DFT results

XeTe2O2F10 (space group P2_1/c), I(Te) defect; the study of a defect in HSE06 (with r²SCAN+rVV10's lattice and size correction); HSE06 acceptor ionisation energy of the defect, measured from the top of the valence band: 2.90 eV; min(E_T − E_V, E_C − E_T) for the deepest defect level in HSE06: 2.01 eV; HSE06 donor transition level of the dopant below the conduction-band minimum: 2.51 eV